First-principles data

rev-vdW-DF2//r2SCAN+rVV10 run on (2×1)-reconstructed Si(100) carrying one H on every dimer atom, etch step H(g) → H (on its neighbour Si), with the surface's Si-Si parted (the first reaction of H• near the Ge-Si back bond of (*Si)2(*SiH)GeH; Ge in place of the reacting Si atom), 1.18 nm² surface cell (remark: not checked against measurements) finished: reaction energy relative to the separated reactants = -1.12 eV
r2SCAN+rVV10 run on hydroxylated (-111) surface of monoclinic ZrO2, with 4.5 bridging OH groups per nm², reaction OH* + aniline → NHPh* + H2O, 1.33 nm² supercell (remark: not checked against measurements) finished: energy change of reaction from isolated reactants to adsorbed products = -1.19 eV, reaction energy from the separated reactants to the separated products = 0.06 eV, desorption energy E_des of the gas-phase product = 1.26 eV